At the HSE level, a zirconium atom occupying a bismuth lattice site in tetragonal β-Bi2O3 shows a transition level ε(0/+) measured from the VBM of 2.68 eV and a transition level ε(0/+) measured down from the CBM of 0.00 eV.
According to HSE, a random solid solution of TaNbO5 (space group C2/c) has a calculated VBM–CBM gap of 4.30 eV.
At the r2SCAN+rVV10 with HSE06 band edges level, a barium monovacancy in BaLaAuTeSe2 (space group Cmcm) (at the allowed chemical potentials that minimize its formation energy) shows an energy of defect formation with the Fermi level at the gap centre of 0.46 eV.
At the r2SCAN with HSE06 band edges level, interstitial Pd in vysotskite (PdS) (space group P42/m) (remark: further charges may be stable) shows a number of unpaired spins in charge state +3 of 1 and a number of unpaired spins in charge state +1 of 1.